formula, system, method, ionisation energy (vertical) [eV], IP_ad [eV]
gaseous LaF3, name: lanthanum trifluoride, ωB97M-V//ωB97X-D3(BJ), 12.73, 11.67